DFT results

Hf4ZrSe6Te4 (P3m1) / r²SCAN+D3(BJ) / lattice constant a 3.841 Å / lattice constant c 32.28 Å
LiLaC2N4 (P21/m), Cd substituting for Li, 1 in 4 / r²SCAN / lattice constant a 5.522 Å / lattice constant b 3.819 Å / lattice constant c 10.23 Å / mean distance from the doped site to its 4 nearest neighbours 2.338 Å / change in volume per atom 3.418 %
In2Al3PSb4 (Imm2) / r²SCAN / lattice constant a 4.369 Å / lattice constant b 4.370 Å / lattice constant c 30.93 Å
Mg2Pt (I4/mcm), thallium substitutional on magnesium (TlMg), 1/16 substitution / r²SCAN / lattice constant a 6.354 Å / lattice constant c 5.626 Å / mean distance from the doped site to its 4 nearest neighbours 2.862 Å / change in volume per atom 0.850 %